DFT results

## isolated W adatom on Ru(0001) with 25% Cr in the top layer
RPBE results
remark: not checked against measurements; the added element's arrangement is assumed
activation energy for adatom hopping along the easiest direction: 0.874 eV

## single Cu adatom on a pseudomorphic Cu bilayer on the Pt(111) surface
RPBE results
remark: not checked against measurements; it's partly embedded in the top layer; the added element's arrangement is assumed
activation energy for adatom hopping along the easiest direction: 0.055 eV
exchange diffusion barrier with a surface atom: 0.283 eV

## single P atom adsorbed on W(211)
DFT-PBEsol results
remark: the same calculation in r2SCAN+rVV10 missed its lab check on barriers
activation energy for adatom hopping along the easiest direction: 0.607 eV
ΔE_hop, second easiest direction: 1.237 eV